crystal & case & method & remark & result \\
\hline
the reaction CH2N* → HCN* + H* on Ru(0001) & - & RPBE//rev-vdW-DF2 & - & reaction barrier measured from the adsorbed reactant 0.99 eV \\
dissociation of adsorbed BH$_{3}$ into adsorbed BH$_{2}$ and H on Mo(110) & - & rev-vdW-DF2 & this method missed its lab check & reaction barrier measured from the adsorbed reactant 0.40 eV; energy of the activated complex relative to the reactant in the gas phase -2.57 eV \\
reaction RhCp(CO)2* → Rh(cyclo[CCHCHCHCH])(CO)2* + H* on Rh(111) precovered with 5.1 H per nm² & A = 1.57 nm² & optB88-vdW//rev-vdW-DF2 & the same calculation in rev-vdW-DF2 missed its lab check on clean surfaces' barriers & reaction barrier measured from the adsorbed reactant 0.82 eV; energy of the activated complex relative to the reactant in the gas phase -2.31 eV; change in transition-state energy from the clean surface, with both energies relative to the gas 0.12 eV \\
Al(C$_{2}$H$_{5}$)Cl$_{2}$(a) → Al(C$_{2}$H$_{5}$)Cl(a) + Cl(a) on Al$_{3}$Sc(111)-Al/Sc & - & rev-vdW-DF2 & this method missed its lab check & reaction barrier measured from the adsorbed reactant 0.07 eV; energy of the activated complex relative to the reactant in the gas phase -1.74 eV \\
transfer of an hfac ligand from adsorbed Zn(C$_{2}$H$_{5}$)(hfac) to the Ir(111) surface to leave adsorbed Zn(C$_{2}$H$_{5}$) & hfac: hexafluoroacetylacetonate & rev-vdW-DF2 & this method missed its lab check & reaction barrier measured from the adsorbed reactant 0.37 eV; energy of the activated complex relative to the reactant in the gas phase -2.21 eV \\